Simulation summary

Formula, Symmetry, Method, Direct optical absorption onset E_onset at 1 μm⁻¹ [eV], Calculated onset energy in excess of the band gap Eg [eV], Direct optical absorption onset E_onset at 10 μm⁻¹ [eV], Absorption coefficient at 589 nm from direct transitions [per μm], Photovoltaic efficiency limit of a 0.5 μm film from direct optical transitions [%]
triclinic C12H10Br2N2Zn, #2, r²SCAN+rVV10 shifted to the HSE06 gap, 3.26, 0.00, 3.35, 0.00, 2.4